Computed values

crystal	symmetry	case	method	remark	result
InTiHfN	P-3m1	zirconium-on-titanium substitution (ZrTi), 1 of 8 replaced	r²SCAN	-	substitution energy 0.09 eV
GaInAu<sub>3</sub>Sb	P2<sub>1</sub>/m	(100) slab, t<sub>film</sub> = 7.7 Å	HSE06	doubtful: it includes the strain energy of another functional's geometry	surface energy γ 0.62 J/m2
SrHOBr	C2/m	(010) slab, t<sub>film</sub> = 10.6 Å	HSE06	-	electron affinity (EA) 1.41 eV
IrYGe	Pnma	-	TM	-	calculated energy band gap 0.00 eV
L10 NiFe	P4/mmm	Si substituting for Fe, 1 in 16	r²SCAN	-	lattice parameter a 2.517 Å; c-axis lattice parameter 3.515 Å; average distance from the dopant site to its 12 nearest neighbors 2.491 Å; ΔV/V (per-atom volumes) -0.289 %
PtSnO<sub>4</sub>	-	neutral vacancy on the oxygen sublattice (VO) (next to 2 Pt and 1 Sn) in a sheet, 36 atoms per supercell	HSE06	-	calculated largest eigenvalue gap in the neighborhood of the Fermi level 2.332 eV; calculated E<sub>LUMO</sub> − E<sub>HOMO</sub> 2.332 eV
FeCoScGe<sub>2</sub>	I-4m2	-	r²SCAN	-	c<sub>33</sub> 250.0 GPa; c<sub>44</sub> 66.45 GPa; isotropic Poisson ratio (VRH) 0.295; speed of sound (longitudinal, polycrystalline) 5.951 km/s; polycrystalline transverse sound velocity 3.210 km/s; elastic Debye temperature θ<sub>D</sub> 435.9 K
Al<sub>3</sub>Fe<sub>8</sub>	R-3m	(10-11) slab, t<sub>film</sub> = 10.3 Å	r²SCAN	-	calculated energy band gap 0.00 eV